Simulation summary

According to r2SCAN with a full core hole, an O atom (of a hydroxyl; neighbours Ga at 1.87 Å (which has 5 O), In at 2.10 Å (6 O); H at 0.995 Å; 1.0 Å from the defect) at interstitial H (charge +1; as a hydroxyl; nearest metals Ga at 2.3 Å, In at 2.6 Å, Ga at 2.6 Å, Zn at 2.7 Å and Ga at 2.9 Å) in amorphous form of InGaZnO4 (spectral broadening 1 eV, measured ZnO peak used as the energy calibration standard) (remark: such values missed their lab check; a learned potential made the glass) has a rising-edge energy at 0.25 Mb in the O K-edge absorption spectrum of 533.81 eV, a centroid energy of the O K-edge absorption spectrum between 528 and 548 eV of 539.55 eV and a position of the only O K-edge absorption peak of 538.5 eV.